Simulation summary

According to PBEsol on r²SCAN+rVV10 geometries, a free-standing (001) film of 6 cation layers cut from monoclinic (P21/c) HfO2 (2×1 cell, bare, doped with 2 Y for Hf and 1 O vacancy per 53 Å² cell, dopants in the middle layers) (remark: not checked against measurements; the doped film is only metastable) has a solution energy relative to bixbyite Y2O3 and monoclinic HfO2 of 0.785 eV per Y and a doping-induced change in vacuum-level offset (absolute value) of 0.14 eV.
According to r²SCAN+rVV10, a free-standing (101) film of 6 cation layers cut from tetragonal (P42/nmc) Hf0.5Zr0.5O2 (indexed on a 3.6 × 3.6 × 5.2 Å cell, Hf and Zr in alternate planes, bare, doped with 2 Y for Hf and 1 O vacancy per 45 Å² cell, dopants in the middle layers) (remark: not checked against measurements; the doped film is only metastable) has a solution energy relative to bixbyite Y2O3 and monoclinic HfO2 of -0.191 eV per Y and a doping-induced change in vacuum-level offset (absolute value) of 0.47 eV.